First-principles data

Task: estimate the DFT-HSE06 result for the (100) surface of CdZn4SeTe4 in Imm2 (4.3 Å film).
Answer: average distance from each atom to its closest neighbor 2.531 Å, slab thickness d between the centres of the outermost atoms 3.170 Å and minimum interatomic distance 2.420 Å

Q: What does DFT-r2SCAN give for the (100) surface of Ta3WMo2 in Cmmm (6.9 Å film)?
A: The average distance from each atom to its closest neighbor is 2.740 Å, the slab thickness d between the centres of the outermost atoms is 4.701 Å and the minimum interatomic distance is 2.700 Å.

Q: What does DFT-PBEsol give for a (100) film of SnNi2LaP (about 11 Å thick (on the ordered crystal's own axes), with Ce for the outermost La)?
A: The average distance from each atom to its closest neighbor is 2.473 Å, the separation of the outermost nuclei along the surface normal is 8.939 Å and the d_NN between a substituted site and the rest of the film is 2.846 Å.

Q: What does DFT-r2SCAN give for the (010) face of orthorhombic dicopper tin trisulfide in Imm2 (5.7 Å film)?
A: The average distance from each atom to its closest neighbor is 2.260 Å, the slab thickness d between the centres of the outermost atoms is 4.169 Å and the minimum interatomic distance is 2.231 Å.